DFT results

Q: What does hybrid DFT (HSE06) give for KNaLi12S7 (space group P-6)?
A: The calculated least direct gap is 4.92 eV.

Task: estimate the PBEsol with the coupling to phonons result for Pd2BaP4 (space group I4/mmm, tetragonal).
Answer: Sommerfeld coefficient γ 5.47 mJ/(mol K²)

Q: What does DFT (PBEsol) give for ZnIrMgLi (space group F-43m, cubic)?
A: The density is 8.42 g/cm³ and the states at Fermi level is 0.29 per eV per atom.

Task: estimate the hybrid DFT (HSE06) result for SrGe2Se3 (space group P-3m1, trigonal).
Answer: calculated band gap 1.28 eV

Q: What does DFT (PBEsol) give for Th2SnTe (space group R-3m)?
A: The logarithmic mean energy of the phonons that couple is 8.4 meV and the product of λ and the phonons' mean square energy is 39 meV².

Task: estimate the DFT (PBEsol) result for Sn2Sb12P7 (space group P-3, trigonal) (wavelength: 633, thickness: 10).
Answer: least plasma energy over polarisations 4.07 eV, ratio of the second-greatest to the greatest of the three principal plasma energies 1, reflectance at 633 nm 78 %, plasmonic quality −ε1/ε2 at 633 nm 0.94, lightness L* 90 and redness a* 0.00

Task: estimate the DFT (r2SCAN) result for IrRbO3 (space group Cmcm, orthorhombic).
Answer: volume 13.8 Å³/atom

Task: estimate the G₀W₀@r2SCAN (with r2SCAN's spin-orbit coupling added) result for wurtz-stannite CdLi2SiS4.
Answer: calculated least direct gap by G0W0 with spin-orbit coupling 4.61 eV and calculated excess of the least direct gap over the band gap by G0W0 with spin-orbit coupling 0.05 eV